GGA-PBE predicts that MnFeNi (Cm) (uniaxial ε_[010] = +1.5%, ε_⊥ = 0) has a mean nearest-neighbour distance of 2.457 Å, a shortest Fe–neighbor distance in the first coordination shell of 2.442 Å and a largest Fe–ligand distance in the first coordination shell of 2.543 Å.